Simulation summary

Q: What does ωB97X-D3(BJ) give for gaseous TeCl(SMe) (name: chloro(methanethiolato)tellurium)?
A: The Te–Cl distance is 2.340 angstrom, the Te–S distance is 2.314 angstrom and the Cl–Te–S interatomic angle is 100 deg.

Q: What does PBE0-D3(BJ) give for gaseous TeCl(OMe)?
A: The Te-Cl bond length (central atom to ligand) is 2.336 angstrom, the Te-O bond length (central atom to ligand) is 1.933 angstrom, the partial charge on the central Te from IAO population analysis is 0.72 e and the central-atom Te charge from Bader charge analysis is 1.01 e.

Q: What does ωB97X-D3(BJ) give for gaseous TeCl(NCO)⁺ (doublet, cation of: chloro(isocyanato)tellurium)?
A: The Te–Cl distance is 2.244 angstrom, the Te–N distance is 1.913 angstrom and the Cl–Te–N interatomic angle is 102 deg.

Q: What does ωB97X-D3(BJ) give for gaseous TeCl(OiPr)⁻ (doublet, anion of: chloro(isopropoxo)tellurium)?
A: The Te–Cl distance is 2.677 angstrom, the Te–O distance is 2.067 angstrom and the Cl–Te–O interatomic angle is 177 deg.

Q: What does ωB97X-D3(BJ) give for gaseous TeCl(OMe)⁺ (doublet, cation of: chloro(methoxo)tellurium)?
A: The Te–Cl distance is 2.241 angstrom, the Te–O distance is 1.862 angstrom and the Cl–Te–O interatomic angle is 102 deg.

Q: What does ωB97X-D3(BJ) give for gaseous TeCl(OMe)⁻ (doublet, anion of: chloro(methoxo)tellurium)?
A: The Te–Cl distance is 2.677 angstrom, the Te–O distance is 2.065 angstrom and the Cl–Te–O interatomic angle is 178 deg.